{"formula": "a single Zr adatom on monolayer MoSe2", "xc": "transition-state theory on r2SCAN+rVV10", "remark": "this method missed its lab check on barriers; the adatom is metastable, as it's lower once it enters or rearranges the surface", "hopping rate per path in the easiest direction at 25 °C [s⁻¹]": 11000, "hopping rate per path in the easiest direction at 100 °C [s⁻¹]": 680000, "hopping rate per path in the easiest direction at 250 °C [s⁻¹]": 7.6e+07, "hopping rate per path in the easiest direction at 400 °C [s⁻¹]": 1e+09}
{"formula": "C replacing Si at the coincidence-site interface joining the (001) face of B20 CoSi to the Ta-terminated (0001) face of WC-structured TaN", "case": "one solute atom per 1.54 nm², matched at 8:21 surface cells, rotated by 0°, TaN strained by -0.5% and -1.5%", "xc": "DFT (PBEsol)", "remark": "the same calculation in r2SCAN missed its lab check; an idealized interface, with no sites tried inside the TaN; the interface was relaxed in a higher electronic state; the conductor would break within itself first", "ΔW_sep per solute atom (Rice-Wang), solute on the TaN fracture surface, negative for embrittlement [eV]": 1.12}
{"formula": "anatase TiO2 supercell of 16 formula units with 1 Ti replaced by La and 1 Li added interstitially", "case": "lowest arrangement found, stress-free, space group P1", "xc": "r2SCAN+rVV10", "remark": "not checked against measurements", "smallest unit-cell parameter [angstrom]": 3.801, "median cell edge length [angstrom]": 3.826, "largest unit cell length [angstrom]": 9.889, "formula-unit volume [Å^3]": 35.95, "maximum atomic displacement from ideal positions [angstrom]": 0.70}
{"formula": "reaction Ir(MeCp)(cod)* → Ir(MeCp)* + cod* on Ir(211) precovered with 1.1 (MeCp) per nm²", "case": "1.82 nm² cell, cod: 1,5-cyclooctadiene", "xc": "optB88-vdW//rev-vdW-DF2", "remark": "the same calculation in rev-vdW-DF2 missed its lab check on clean surfaces' barriers; an adsorbate's ring lies on the surface, and has nearly left its metal; DFT didn't follow the whole path", "forward barrier Ea,fwd, referenced to the adsorbed reactant [eV]": 0.99}
{"formula": "a-SiO2 surface at a coverage of 4.1 OH/nm²", "case": "band of the Si-O stretch of OH bonded to Si (mixed with the motion of the slab's own bonds; the higher in wavenumber of 2 such; one mode per cell) at the reacting site before the step O-H* + O-Si(nPr)Cl2* → (O)2Si(nPr)Cl* + HCl (earlier: Si(nPr)Cl3 binds at O-H and loses Cl as HCl), 1.5 nm² cell", "xc": "DFT (PBEsol)", "remark": "not checked against measurements; one small patch, and a learned potential made the glass", "integrated IR absorption intensity per cell, polarised along the surface normal [km/mol]": 5.6}
{"formula": "wurtzite Al0.67Sc0.33N with 8.33% Hf on the cation sublattice and 8.33% C on the anion sublattice", "case": "stress-free, one quasi-random Al28Sc16Hf4C4N44 cell, uniform polarization reversal through the layered hexagonal structure", "xc": "DFT (r2SCAN)", "remark": "not checked against measurements", "switching barrier Eb [meV per formula unit]": 79.3, "ΔE(reversed − initial), same dopant site occupancy [meV per formula unit]": 15.6, "ferroelectric polarization Ps along c, half of the total reversal 2P_s [μC/cm²]": 94.6}
{"formula": "3C-SiC", "sg": "F-43m", "case": "Au incorporated on the Si sublattice (Au_Si), 3C polytype, charge -2, spin 1/2, about Cs symmetry, nucleus: Au with 4 C at 2.14 to 2.15 Å, part of the defect, 2.14 Å from the atom with the most spin", "xc": "DD-PBE0 on HSE06 geometries", "remark": "transition-metal guests' couplings missed their lab check; the orbital term is left out, and may be large", "isotropic part of the ¹⁹⁷Au hyperfine tensor [MHz]": -56.7, "dipolar part T of the ¹⁹⁷Au hyperfine coupling (A∥ = a_iso + 2T) [MHz]": 19.2}
{"formula": "H* on Ni-terminated delta-Ni2Si(100), axes b < a < c, pre-covered by 8.6 SiCl*/nm²", "case": "1.05 nm² cell", "xc": "rev-vdW-DF2", "remark": "an adsorbed state may be short-lived; the layer has a lower arrangement that the search missed", "total net Bader charge summed over the adsorbate atoms [e]": -0.34, "Δφ on adsorption [eV]": -0.03, "upper end of the adsorbate's harmonic vibrational spectrum [cm⁻¹]": 1597}